Rb2AgAuTe2 [P-6m2, No. 187] | DFT-r2SCAN | lowest optical phonon at the zone centre (negative if imaginary): 32.48 cm⁻¹
ZrHfNbN3 [P3m1], -0.75% biaxial strain in the (0001) plane | DFT-HSE06 | lowest optical phonon at the zone centre (negative if imaginary): 126.4 cm⁻¹
RhIn2 [I4/mcm, No. 140] | PET-MAD-S 1.6 (machine-learned potential) (remark: doubtful) | lowest optical phonon at the zone centre (negative if imaginary): 63.58 cm⁻¹
SrAu2 [Fd-3m, No. 227] | DFT-PBEsol | lowest optical phonon at the zone centre (negative if imaginary): 55.95 cm⁻¹